Calculated properties

Task: estimate the DFT-r2SCAN result for Ba2PbTiO6 in P4mm.
Answer: volume 14.4 Å³ per atom

Q: What does DFT-PBEsol give for trigonal GeMgN2 in #156 (at p = 8 GPa)?
A: The lattice constant a is 3.155 Å, the lattice constant c is 5.279 Å, the density is 4.561 g/cm³, the mean distance to the nearest neighbour is 1.852 Å, the longest distance from N to its first shell of neighbours is 2.090 Å and the change in volume is -4.994 %.
Experimentally, GeMgN2 (Pna21) at ambient pressure has a density of 4.41 g/cm³ (X-ray density, X-ray powder diffraction).